Computed values

Ta2W5(0001) [#166] (6.4 Å thick film) was studied in PBEsol, where its surface energy equals 3.87 J/m2.
Within r²SCAN, Ag substituting for Rh (6-fold site) in Yb4Rh7Sb6 [Im-3m] (1 in 14) is found to have a lattice constant a of 8.783 Å, a mean distance from the doped site to its 6 nearest neighbours of 2.879 Å and a change in volume per atom of 2.204 %.
Hf2IrSi2 [Immm] was studied in LDA, where its density of states within about 0.2 eV of the Fermi level equals 0.537 states/eV per atom.
Within PBEsol, W2SiN [#3] is found to have an elastic Debye temperature of 374.5 K.